Relaxed structures from a DFT study of a Ga dangling bond (backed by three N) near the interface of SiO2 on the polar faces of GaN

They can include metastable forms and reference structures, such as a clean host or a free molecule. Learned potentials proposed many of the starting structures, and made any amorphous part.

A reaction's end (Ga79H8N75O73Si33), relaxed in r2SCAN:
268
Lattice="11.4786 0 0 -0.4415 11.4701 0 0.483 -0.349 25.1699" pbc="T T T"
N 2.319 8.88 0.427
N 8.477 7.234 0.509
N 4.617 11.149 0.596
N 9.402 4.213 0.693
N 6.27 4.913 0.737
N 3.243 5.766 0.712
N 0.135 6.51 0.716
N 5.431 8.047 0.68
N 1.91 0.493 0.845
N 1.033 3.502 0.844
N 10.73 9.596 0.818
N 7.744 10.389 0.836
N 10.338 1.218 0.897
N 7.221 1.958 0.887
N 4.136 2.757 0.96
Ga 10.274 7.769 1.25
Ga 4.092 9.383 1.207
Ga 3.743 0.917 1.342
Ga 8.037 5.463 1.262
Ga 1.9 7.095 1.257
Ga 7.22 8.584 1.321
Ga 1.049 10.121 1.313
Ga 6.782 0.147 1.381
Ga 9.001 2.462 1.429
Ga 2.787 4.028 1.432
Ga 11.143 4.769 1.36
Ga 5.021 6.236 1.363
Ga 0.585 1.737 1.494
Ga 5.907 3.219 1.519
Ga 9.477 10.921 1.489
N 1.927 7.082 3.239
N 10.278 7.813 3.239
N 4.121 9.353 3.208
N 6.785 0.154 3.341
N 3.71 0.924 3.323
N 11.174 4.755 3.318
N 8.091 5.527 3.251
N 5.019 6.29 3.305
N 7.221 8.572 3.273
N 1.048 10.104 3.273
N 0.612 1.713 3.413
N 8.983 2.469 3.379
N 5.904 3.223 3.433
N 2.798 4.012 3.366
N 9.448 10.88 3.41
Ga 3.247 5.808 3.936
Ga 0.148 6.559 3.891
Ga 8.536 7.293 3.931
Ga 5.445 8.086 3.911
Ga 2.378 8.852 3.918
Ga 10.77 9.577 3.947
Ga 1.942 0.411 3.954
Ga 10.318 1.203 4.021
Ga 7.229 1.933 4.009
Ga 4.119 2.712 3.992
Ga 1.03 3.507 3.993
Ga 9.402 4.268 3.962
Ga 6.349 5.03 3.973
Ga 7.67 10.349 3.971
Ga 4.577 11.113 3.951
N 1.933 0.415 5.905
N 7.228 1.946 5.947
N 4.127 2.725 5.944
N 1.038 3.497 5.927
N 9.405 4.266 5.915
N 6.349 5.033 5.921
N 3.271 5.804 5.885
N 0.163 6.561 5.861
N 8.542 7.304 5.896
N 5.469 8.087 5.882
N 2.389 8.866 5.879
N 10.782 9.596 5.901
N 7.682 10.355 5.927
N 4.588 11.121 5.914
N 10.327 1.194 5.962
Ga 3.689 0.92 6.538
Ga 5.913 3.245 6.546
Ga 2.8 4.03 6.53
Ga 11.18 4.773 6.51
Ga 5.035 6.31 6.549
Ga 1.94 7.079 6.484
Ga 10.306 7.827 6.529
Ga 6.8 0.159 6.565
Ga 0.629 1.698 6.561
Ga 8.994 2.47 6.566
Ga 8.098 5.537 6.594
Ga 7.231 8.58 6.567
Ga 4.153 9.342 6.56
Ga 1.055 10.116 6.569
Ga 9.457 10.863 6.567
N 11.171 4.766 8.448
N 1.966 7.09 8.416
N 6.816 0.166 8.517
N 3.688 0.928 8.486
N 0.656 1.699 8.51
N 8.996 2.457 8.502
N 5.917 3.252 8.499
N 2.792 4.051 8.479
N 5.057 6.311 8.516
N 10.302 7.831 8.479
N 7.249 8.585 8.534
N 4.176 9.34 8.534
N 1.064 10.128 8.539
N 9.483 10.861 8.518
N 8.086 5.53 8.565
Ga 4.124 2.739 9.008
Ga 0.196 6.563 8.995
Ga 10.357 1.198 9.129
Ga 7.231 1.962 9.149
Ga 1.009 3.506 9.098
Ga 9.423 4.233 9.144
Ga 3.278 5.844 9.103
Ga 2.381 8.841 9.136
Ga 4.595 11.16 9.103
Ga 1.95 0.432 9.24
Ga 6.317 5.012 9.235
Ga 8.56 7.312 9.201
Ga 5.514 8.065 9.206
Ga 10.791 9.579 9.201
Ga 7.722 10.371 9.178
N 4.067 2.777 10.919
N 0.266 6.575 10.866
N 10.401 1.21 11.026
N 7.193 1.965 11.102
N 0.994 3.552 11.069
N 9.421 4.2 11.087
N 3.307 5.843 11.053
N 2.43 8.834 11.09
N 7.775 10.387 11.115
N 4.588 11.188 11.064
N 8.556 7.29 11.188
N 5.532 8.08 11.237
N 10.836 9.509 11.195
N 1.99 0.435 11.257
N 6.265 4.98 11.257
Ga 2.774 4.07 11.372
Ga 4.186 9.391 11.484
Ga 11.162 4.887 11.587
Ga 6.846 0.167 11.727
Ga 3.788 1.047 11.719
Ga 9.016 2.393 11.735
Ga 5.799 3.135 11.726
Ga 10.393 7.652 11.659
Ga 9.57 10.899 11.739
Ga 8.082 5.459 11.765
Ga 1.937 7.054 11.767
Ga 0.603 1.736 11.882
Ga 7.319 8.65 11.907
Ga 1.112 10.075 11.889
Ga 4.984 6.31 11.964
O 10.688 6.003 13.082
O 4.855 2.051 13.18
H 2.655 3.734 13.306
H 1.781 6.813 13.266
H 0.758 2.04 13.387
H 2.701 4.497 13.355
O 6.035 11.141 13.405
O 10.128 11.263 13.435
O 8.841 1.836 13.452
O 8.214 5.272 13.552
O 1.375 9.616 13.62
O 7.401 8.914 13.716
O 4.702 6.309 13.786
Si 9.641 5.517 14.245
Si 9.632 0.744 14.357
Si 6.904 10.277 14.46
Si 4.922 2.375 14.798
O 6.023 3.581 14.88
O 10.134 4.158 14.947
Si 2.262 9.429 14.934
O 3.102 8.037 14.966
O 3.355 10.641 14.958
O 8.127 11.184 15.042
Si 3.862 6.621 15.141
O 3.453 2.885 15.264
O 2.739 5.415 15.316
O 9.626 6.746 15.302
O 10.494 1.565 15.476
O 5.353 1.123 15.707
O 5.846 10.06 15.687
O 0.94 3.399 15.751
Si 10.836 3.081 15.929
Si 2.44 3.948 15.965
O 7.338 5.772 16.026
Si 4.571 11.017 15.969
Si 6.748 4.248 16.174
O 1.389 9.502 16.277
Si 8.492 6.872 16.435
O 4.72 6.69 16.552
O 8.117 8.442 16.64
O 7.862 3.216 16.705
O 10.379 9.871 16.882
O 5.594 4.368 17.312
O 10.3 3.256 17.471
O 2.659 4.034 17.534
Si 0.382 9.581 17.508
Si 8.898 9.594 17.49
O 4.088 10.803 17.493
O 7.937 10.873 17.716
Si 5.232 5.855 17.874
O 9.081 6.408 17.87
Si 8.775 3.119 18.053
O 0.43 8.167 18.322
O 0.838 10.79 18.511
O 6.568 6.36 18.693
O 8.51 1.74 18.837
Si 2.697 4.82 18.931
Si 4.762 -0.173 19.016
Si 7.896 0.256 19.016
O 4.038 5.739 18.954
O 9.257 9.125 19.009
O 8.321 4.293 19.089
O 1.409 5.781 19.115
Si 8.106 5.904 19.066
O 6.304 0.272 19.158
O 3.885 1.171 19.262
Si 0.943 7.266 19.568
O 2.756 3.629 20.001
O 3.915 10.06 20.004
Si 1.099 -0.19 20.056
O 2.244 7.977 20.213
O 1.578 1.332 20.349
Si 3.036 2.074 20.315
Si 9.335 10.052 20.345
O 8.033 11.005 20.359
O 10.582 11.077 20.427
O 8.578 6.554 20.462
O 11.209 7.076 20.646
Si 2.788 9.33 20.921
O 1.535 10.348 21.038
Si 9.747 7.319 21.287
O 9.449 8.905 21.464
O 3.93 2.183 21.657
O 5.353 0.051 22.32
O 3.22 8.912 22.436
Si 4.838 1.492 22.787
O 9.661 6.743 22.824
O 5.734 8.982 23.394
O 6.061 2.259 23.536
O 4.934 4.488 23.5
O 11.084 4.602 23.531
O 1.109 7.676 23.52
O 9.799 2.243 23.611
O 8.38 4.423 23.625
O 2.343 5.073 23.555
O 1.144 1.212 23.724
O 6.987 6.582 23.651
O 7.81 -0.228 23.789
O 4.295 6.931 23.795
Si 2.293 8.717 23.772
O 8.334 8.655 23.829
Ga 5.622 10.725 23.765
O 9.935 10.669 23.809
Ga 0.772 5.919 23.923
Si 8.541 7.069 23.942
O 1.674 10.228 23.863
O 3.723 1.061 23.953
Si 9.811 3.784 24.038
Ga 6.62 4.02 23.953
Ga 10.88 0.91 24.093
Si 3.794 5.405 24.085
Si 5.752 7.584 24.079
Si 8.468 10.191 24.234
Si 2.335 0.304 24.256
H 7.678 1.575 25.031
H 1.525 3.101 24.99
H 11.158 9.365 24.971
H 4.696 2.431 25.114

A reaction's end (Ga79H8N75O73Si33), relaxed in r2SCAN:
268
Lattice="11.4786 0 0 -0.4415 11.4701 0 0.483 -0.349 25.1699" pbc="T T T"
N 2.299 8.858 0.434
N 8.455 7.211 0.509
N 4.59 11.123 0.602
N 9.376 4.192 0.698
N 6.245 4.89 0.744
N 3.219 5.743 0.714
N 0.114 6.49 0.713
N 5.407 8.02 0.685
N 1.883 0.47 0.845
N 1.005 3.477 0.847
N 10.705 9.572 0.824
N 7.717 10.364 0.842
N 10.309 1.197 0.905
N 7.192 1.934 0.896
N 4.105 2.731 0.965
Ga 4.069 9.356 1.217
Ga 3.713 0.891 1.349
Ga 8.01 5.441 1.267
Ga 1.876 7.071 1.263
Ga 10.249 7.744 1.253
Ga 7.194 8.557 1.325
Ga 1.024 10.098 1.317
Ga 6.754 0.122 1.386
Ga 8.972 2.44 1.436
Ga 2.758 4.005 1.435
Ga 11.118 4.748 1.36
Ga 4.994 6.211 1.371
Ga 0.559 1.712 1.5
Ga 5.875 3.195 1.524
Ga 9.45 10.898 1.493
N 1.893 7.052 3.247
N 10.245 7.78 3.242
N 4.086 9.323 3.218
N 6.747 0.126 3.345
N 3.673 0.896 3.33
N 11.141 4.729 3.318
N 8.054 5.501 3.256
N 4.981 6.261 3.312
N 7.184 8.542 3.278
N 1.016 10.075 3.278
N 0.578 1.683 3.419
N 8.946 2.443 3.388
N 5.863 3.196 3.438
N 2.761 3.983 3.368
N 9.412 10.851 3.416
Ga 3.211 5.776 3.947
Ga 0.114 6.527 3.903
Ga 8.501 7.265 3.936
Ga 5.408 8.055 3.922
Ga 2.343 8.82 3.928
Ga 10.736 9.545 3.945
Ga 1.907 0.382 3.964
Ga 10.283 1.175 4.024
Ga 7.185 1.905 4.01
Ga 4.078 2.684 4.001
Ga 0.994 3.48 3.996
Ga 9.37 4.245 3.963
Ga 6.31 5.002 3.981
Ga 7.63 10.32 3.971
Ga 4.538 11.084 3.959
N 1.891 0.38 5.918
N 7.169 1.915 5.947
N 0.993 3.462 5.928
N 9.366 4.244 5.915
N 6.3 5.002 5.929
N 3.225 5.762 5.894
N 0.122 6.521 5.876
N 8.5 7.276 5.9
N 5.421 8.05 5.894
N 2.347 8.827 5.89
N 10.742 9.556 5.898
N 7.631 10.322 5.927
N 4.541 11.089 5.923
N 10.281 1.163 5.97
N 4.073 2.693 5.952
Ga 8.935 2.451 6.54
Ga 11.143 4.731 6.531
Ga 1.903 7.037 6.502
Ga 10.266 7.789 6.536
Ga 9.41 10.818 6.546
Ga 6.751 0.127 6.57
Ga 3.648 0.892 6.555
Ga 0.59 1.672 6.565
Ga 5.853 3.215 6.558
Ga 2.747 3.994 6.556
Ga 8.049 5.508 6.593
Ga 4.98 6.271 6.572
Ga 7.183 8.546 6.57
Ga 4.108 9.31 6.572
Ga 1.011 10.078 6.571
N 1.927 7.038 8.43
N 6.76 0.132 8.528
N 3.641 0.895 8.507
N 0.603 1.663 8.521
N 8.918 2.447 8.468
N 5.84 3.222 8.506
N 2.717 4.005 8.498
N 11.138 4.708 8.475
N 4.987 6.267 8.537
N 10.259 7.791 8.49
N 7.194 8.551 8.537
N 4.125 9.309 8.547
N 1.013 10.082 8.547
N 9.431 10.805 8.497
N 8.03 5.502 8.558
Ga 10.266 1.168 9.019
Ga 0.158 6.514 8.999
Ga 7.161 1.942 9.136
Ga 4.046 2.721 9.068
Ga 9.37 4.214 9.133
Ga 2.332 8.788 9.14
Ga 4.541 11.126 9.129
Ga 1.903 0.386 9.222
Ga 0.975 3.453 9.186
Ga 6.261 4.978 9.242
Ga 3.212 5.767 9.179
Ga 8.508 7.278 9.201
Ga 5.458 8.022 9.209
Ga 10.744 9.536 9.205
Ga 7.67 10.335 9.17
N 10.233 1.178 10.898
N 0.225 6.514 10.863
N 3.982 2.752 10.954
N 7.123 1.95 11.084
N 9.355 4.199 11.072
N 3.226 5.76 11.103
N 2.372 8.79 11.09
N 7.735 10.361 11.118
N 4.53 11.146 11.116
N 0.902 3.424 11.212
N 8.507 7.264 11.18
N 5.484 8.046 11.232
N 10.788 9.478 11.245
N 1.924 0.393 11.264
N 6.214 4.949 11.256
Ga 4.125 9.334 11.486
Ga 11.105 4.836 11.604
Ga 6.796 0.154 11.706
Ga 3.736 1.039 11.742
Ga 0.44 1.566 11.7
Ga 8.921 2.409 11.671
Ga 5.717 3.112 11.732
Ga 10.349 7.588 11.668
Ga 9.533 10.898 11.683
Ga 2.717 3.996 11.798
Ga 8.016 5.443 11.773
Ga 1.892 6.992 11.787
Ga 7.27 8.614 11.894
Ga 1.093 10.025 11.908
Ga 4.913 6.262 11.961
O 10.636 6.041 13.054
O 10.931 0.292 13.19
O 4.886 2.053 13.216
H 2.73 3.948 13.323
H 1.679 6.933 13.296
O 6.646 -0.162 13.449
O 8.935 1.989 13.437
O 8.186 5.31 13.564
O 7.411 8.943 13.688
O 1.48 9.787 13.659
O 4.809 6.367 13.788
H 1.718 0.914 14.044
H 1.989 1.597 14.181
Si 9.611 5.582 14.243
Si 9.817 0.922 14.26
Si 7.072 10.359 14.413
Si 4.978 2.441 14.816
O 8.486 11.13 14.78
O 6.085 3.646 14.867
O 3.191 8.1 14.889
Si 2.398 9.508 14.94
O 10.149 4.251 14.961
O 3.548 10.667 14.965
Si 3.946 6.687 15.117
O 2.817 5.517 15.333
O 9.64 6.834 15.271
O 3.54 2.955 15.351
O 10.6 1.682 15.457
O 5.443 1.213 15.75
O 0.997 3.514 15.68
O 6.097 10.239 15.718
Si 10.907 3.208 15.929
Si 2.503 4.051 15.94
O 7.387 5.854 16.032
Si 4.742 11.094 15.983
Si 6.795 4.326 16.16
O 1.545 9.565 16.3
Si 8.538 6.957 16.435
O 4.802 6.802 16.532
O 8.203 8.535 16.649
O 7.919 3.305 16.703
O 10.513 9.889 16.858
O 5.634 4.455 17.292
O 10.367 3.352 17.468
O 2.623 4.129 17.526
Si 0.506 9.599 17.51
Si 9.032 9.664 17.486
O 4.235 10.817 17.493
O 8.117 10.985 17.68
Si 5.285 5.948 17.848
O 9.136 6.485 17.863
Si 8.836 3.212 18.045
O 0.528 8.173 18.302
O 0.932 10.798 18.534
O 6.618 6.441 18.679
O 8.586 1.83 18.827
Si 2.761 4.883 18.928
O 4.077 5.836 18.912
Si 4.886 -0.166 19.024
Si 8.02 0.328 18.992
O 9.382 9.204 19.008
O 6.429 0.288 19.144
O 8.376 4.375 19.087
Si 8.152 5.984 19.056
O 1.472 5.816 19.218
O 3.998 1.171 19.28
Si 0.999 7.315 19.599
O 2.926 3.673 19.967
O 4.04 10.059 20.008
Si 1.208 -0.125 20.06
O 2.272 8.07 20.243
O 1.647 1.42 20.271
Si 3.132 2.111 20.288
O 8.159 11.091 20.338
Si 9.441 10.113 20.358
O 8.609 6.635 20.453
O 10.708 11.106 20.479
O 11.24 7.149 20.654
Si 2.882 9.395 20.945
O 1.701 10.495 21.063
Si 9.777 7.375 21.299
O 9.485 8.962 21.478
O 3.958 2.192 21.672
O 5.352 0.036 22.329
O 3.254 8.943 22.469
Si 4.834 1.474 22.804
O 9.666 6.758 22.82
O 5.736 8.959 23.403
O 4.922 4.471 23.502
O 11.063 4.591 23.537
O 1.13 7.646 23.498
O 6.049 2.236 23.572
O 9.779 2.229 23.613
O 8.365 4.416 23.628
O 2.328 5.04 23.557
O 1.121 1.191 23.725
O 6.976 6.563 23.651
O 7.789 -0.245 23.799
O 4.277 6.911 23.796
O 8.322 8.637 23.828
Si 2.293 8.704 23.776
Ga 5.602 10.699 23.777
O 9.914 10.653 23.822
O 3.701 1.029 23.948
Ga 0.763 5.899 23.922
Si 8.531 7.051 23.937
O 1.636 10.199 23.872
Si 9.792 3.769 24.042
Ga 6.605 4.004 23.964
Ga 10.856 0.895 24.1
Si 3.777 5.382 24.087
Si 5.737 7.559 24.084
Si 8.446 10.171 24.24
Si 2.31 0.278 24.254
H 7.646 1.552 25.04
H 1.498 3.074 24.993
H 11.133 9.344 24.977
H 4.668 2.406 25.12

A reaction's end (Ga79H8N75O73Si33), relaxed in r2SCAN:
268
Lattice="11.4786 0 0 -0.4415 11.4701 0 0.483 -0.349 25.1699" pbc="T T T"
N 2.282 8.84 0.421
N 8.437 7.195 0.503
N 4.57 11.101 0.588
N 9.357 4.174 0.685
N 6.229 4.871 0.734
N 3.203 5.724 0.697
N 0.096 6.471 0.695
N 5.391 7.998 0.669
N 1.86 0.45 0.834
N 0.986 3.458 0.832
N 10.684 9.549 0.809
N 7.695 10.342 0.828
N 10.289 1.181 0.894
N 7.171 1.914 0.884
N 4.084 2.712 0.954
Ga 1.858 7.049 1.247
Ga 10.23 7.722 1.24
Ga 4.051 9.333 1.201
Ga 3.692 0.87 1.332
Ga 11.099 4.729 1.344
Ga 7.992 5.423 1.258
Ga 7.173 8.537 1.315
Ga 1.002 10.076 1.301
Ga 6.733 0.101 1.372
Ga 8.949 2.421 1.422
Ga 2.738 3.986 1.42
Ga 4.975 6.191 1.359
Ga 0.539 1.694 1.488
Ga 5.854 3.174 1.512
Ga 9.429 10.877 1.475
N 8.028 5.475 3.245
N 1.869 7.02 3.232
N 10.22 7.752 3.227
N 4.063 9.294 3.199
N 6.721 0.1 3.33
N 3.648 0.869 3.313
N 11.117 4.703 3.303
N 4.956 6.234 3.302
N 7.159 8.516 3.266
N 0.99 10.046 3.262
N 0.552 1.659 3.407
N 8.918 2.418 3.373
N 5.836 3.171 3.425
N 2.736 3.957 3.353
N 9.385 10.823 3.397
Ga 1.881 0.353 3.944
Ga 9.345 4.219 3.948
Ga 3.186 5.745 3.938
Ga 0.089 6.501 3.888
Ga 8.476 7.24 3.924
Ga 5.383 8.028 3.909
Ga 2.32 8.791 3.908
Ga 10.707 9.516 3.925
Ga 4.512 11.056 3.94
Ga 10.253 1.147 4.003
Ga 7.157 1.878 3.998
Ga 4.052 2.657 3.987
Ga 0.971 3.456 3.983
Ga 6.285 4.974 3.97
Ga 7.603 10.294 3.958
N 1.856 0.343 5.894
N 10.243 1.128 5.946
N 7.135 1.883 5.935
N 4.042 2.658 5.939
N 0.968 3.435 5.918
N 9.338 4.214 5.898
N 6.271 4.968 5.919
N 3.197 5.722 5.891
N 0.091 6.49 5.863
N 8.469 7.245 5.887
N 5.392 8.018 5.881
N 2.321 8.787 5.867
N 10.704 9.519 5.875
N 7.597 10.29 5.912
N 4.51 11.053 5.9
Ga 3.616 0.852 6.533
Ga 0.551 1.636 6.529
Ga 8.903 2.42 6.52
Ga 11.112 4.7 6.515
Ga 1.872 7.002 6.484
Ga 10.233 7.757 6.525
Ga 0.976 10.033 6.536
Ga 9.377 10.783 6.529
Ga 6.713 0.093 6.558
Ga 5.819 3.181 6.551
Ga 2.722 3.951 6.557
Ga 8.021 5.477 6.579
Ga 4.955 6.241 6.556
Ga 7.153 8.514 6.56
Ga 4.078 9.279 6.559
N 8.884 2.419 8.445
N 1.893 6.993 8.414
N 6.713 0.094 8.512
N 3.594 0.842 8.473
N 0.548 1.626 8.476
N 5.801 3.185 8.502
N 2.694 3.948 8.524
N 11.102 4.674 8.465
N 7.999 5.47 8.542
N 4.961 6.237 8.524
N 10.223 7.748 8.483
N 7.161 8.515 8.527
N 4.089 9.272 8.532
N 0.967 10.016 8.494
N 9.392 10.764 8.48
Ga 10.219 1.127 8.997
Ga 0.123 6.479 8.992
Ga 7.133 1.901 9.115
Ga 4.028 2.628 9.08
Ga 0.916 3.398 9.134
Ga 9.33 4.181 9.124
Ga 3.192 5.744 9.135
Ga 2.296 8.751 9.115
Ga 4.49 11.092 9.142
Ga 1.839 0.325 9.164
Ga 6.237 4.945 9.23
Ga 8.471 7.242 9.199
Ga 5.424 7.995 9.202
Ga 10.708 9.497 9.192
Ga 7.627 10.303 9.159
N 10.176 1.143 10.873
N 0.197 6.472 10.86
N 7.107 1.916 11.045
N 3.968 2.618 10.99
N 1.786 0.291 11.097
N 9.329 4.172 11.066
N 3.212 5.711 11.092
N 2.334 8.729 11.061
N 7.685 10.336 11.104
N 4.459 11.116 11.114
N 0.872 3.372 11.236
N 6.204 4.931 11.231
N 8.471 7.232 11.181
N 5.447 8.015 11.231
N 10.74 9.432 11.249
Ga 2.7 3.917 11.452
Ga 4.079 9.307 11.479
Ga 11.066 4.804 11.608
Ga 6.72 0.137 11.686
Ga 0.393 1.469 11.678
Ga 8.885 2.373 11.652
Ga 5.733 3.095 11.726
Ga 10.312 7.553 11.665
Ga 9.488 10.866 11.66
Ga 7.997 5.415 11.795
Ga 1.861 6.96 11.773
Ga 3.546 0.908 11.894
Ga 7.238 8.598 11.894
Ga 1.06 9.991 11.881
Ga 4.92 6.234 11.955
O 10.632 6.016 13.063
O 10.98 0.333 13.165
O 5.184 2.362 13.296
H 1.715 6.829 13.29
O 6.664 -0.122 13.443
H 3.089 0.931 13.36
O 8.996 2.046 13.433
H 2.867 3.658 13.42
H 2.634 4.388 13.368
O 8.192 5.317 13.593
O 1.574 9.735 13.61
O 7.403 8.965 13.681
O 4.784 6.317 13.782
Si 9.862 0.962 14.245
Si 9.615 5.59 14.278
Si 7.097 10.398 14.396
O 8.535 11.151 14.726
Si 5.096 2.568 14.877
O 3.234 8.087 14.926
Si 2.448 9.508 14.936
O 10.185 4.29 15.034
O 3.603 10.647 15.018
O 6.118 3.806 15.093
Si 3.971 6.667 15.139
O 3.582 3.001 15.332
O 2.808 5.514 15.329
O 9.666 6.867 15.282
O 10.629 1.709 15.463
O 1.044 3.514 15.749
O 6.162 10.307 15.729
O 5.479 1.269 15.756
Si 10.944 3.22 15.977
Si 2.549 4.056 15.996
Si 4.794 11.148 15.996
O 7.464 5.902 16.153
O 1.55 9.571 16.272
Si 6.88 4.386 16.361
Si 8.613 7.022 16.489
O 4.836 6.733 16.553
O 8.261 8.599 16.676
O 8.005 3.328 16.81
O 10.548 9.963 16.895
O 10.447 3.35 17.534
O 5.771 4.492 17.543
Si 0.548 9.638 17.509
Si 9.071 9.731 17.526
O 4.318 10.88 17.52
O 2.745 4.182 17.566
O 8.168 11.061 17.735
Si 5.348 6.008 17.945
O 9.22 6.577 17.924
Si 8.926 3.253 18.146
O 0.551 8.213 18.308
O 1.008 10.828 18.531
O 6.683 6.562 18.742
O 8.661 1.887 18.953
Si 2.826 4.947 18.972
O 4.121 5.931 18.991
O 9.412 9.247 19.042
Si 4.945 -0.111 19.052
Si 8.076 0.383 19.067
O 8.467 4.461 19.14
Si 8.218 6.07 19.103
O 6.485 0.35 19.21
O 1.517 5.863 19.217
O 4.052 1.226 19.299
Si 1.034 7.36 19.602
Si 1.261 -0.075 20.047
O 2.98 3.733 20.006
O 4.086 10.102 20.019
O 1.681 1.478 20.239
O 2.298 8.134 20.238
Si 3.168 2.159 20.297
Si 9.5 10.151 20.391
O 8.209 11.117 20.401
O 8.651 6.71 20.509
O 10.761 11.156 20.463
O 11.29 7.167 20.671
Si 2.919 9.448 20.952
O 1.755 10.568 21.071
Si 9.844 7.418 21.341
O 9.591 9.009 21.518
O 3.958 2.21 21.7
O 5.351 0.035 22.322
O 3.261 8.97 22.477
Si 4.827 1.464 22.815
O 9.714 6.776 22.853
O 5.735 8.941 23.387
O 4.918 4.463 23.485
O 11.058 4.561 23.524
O 2.318 5.021 23.539
O 1.139 7.621 23.47
O 6.037 2.222 23.594
O 9.756 2.212 23.602
O 8.357 4.411 23.611
O 6.976 6.549 23.635
O 1.104 1.177 23.712
O 7.772 -0.259 23.79
O 4.267 6.897 23.777
O 8.31 8.624 23.808
Si 2.283 8.693 23.764
O 9.896 10.643 23.821
Ga 5.586 10.678 23.766
O 3.686 0.995 23.943
Ga 0.752 5.88 23.903
Si 8.53 7.041 23.932
O 1.597 10.177 23.866
Si 9.779 3.752 24.029
Ga 6.598 3.996 23.957
Ga 10.839 0.884 24.091
Si 3.767 5.367 24.068
Si 5.73 7.54 24.066
Si 2.287 0.256 24.242
Si 8.428 10.157 24.229
H 7.62 1.533 25.028
H 1.478 3.053 24.978
H 11.113 9.322 24.962
H 4.655 2.392 25.11
